Computed values

| Compound | Symmetry | System | measured | Theory | Result |
|---|---|---|---|---|---|
| tetragonal Sr2CoGeO6 | P4/mmm, #123 | - | - | r²SCAN | net magnetic moment 0.00 μB per atom |
| L21 Co2ZrAl | - | - | - | r²SCAN | shear modulus 99 GPa; Young's modulus 244 GPa |
| Li13W15N28 | C2/m | neutral N vacancy | - | r²SCAN | change of the net moment by a vacancy 0.00 μB |
| triclinic Ga14O20S | P-1, #2 | - | - | r²SCAN | calculated band gap 2.57 eV |
| PuO2(SO4) | P-1 | - | - | r2SCAN+rVV10 | bulk modulus 36 GPa |
| (H3O)Cd(HCl)I2Cl | C2/m | (001) surface | - | r2SCAN+rVV10 | semilocal ionisation energy 8.59 eV; semilocal electron affinity 6.03 eV |
| trigonal W5Mo4S30 | P3, #143 | - | - | HSE06+D3 | calculated band gap 2.28 eV |
| Ca6C9H9Br10Cl2 | P-3 | - | - | r²SCAN | volume 20.9 Å³ per atom |
| monoclinic Sm2(O2)(SeO3)2·2H2O (011) | P2_1/c, #14 | - | - | r2SCAN+rVV10 | surface energy 0.56 J/m² |
| monoclinic Y8P3S4 | C2/m, #12 | - | - | r²SCAN | net magnetic moment 0.00 μB per atom |
| tetragonal Mg3Pd13Si2 (115) | P4/mmm, #123 | - | - | r²SCAN | surface energy 1.44 J/m² |
| P-phase NaNbO3 | Pbcm, #57 | - | bulk modulus 157.5 GPa (298 K) | r²SCAN | bulk modulus 119 GPa |
| NaBaScWO6 | F-43m | - | - | r²SCAN | density 6.17 g/cm³; energy above competing phases 28 meV/atom; cohesive energy 6.16 eV/atom |
| CoAl3O6 | Cm | - | - | HSE06 | calculated least direct gap 4.45 eV |
| monoclinic Sc4GaTe3 | P2/c, #13 | - | - | r²SCAN | shear modulus 39 GPa; Young's modulus 97 GPa |
| rhombohedral Ag15Cd4O20 (0001) | R3, #146 | - | - | r²SCAN | surface energy 0.79 J/m² |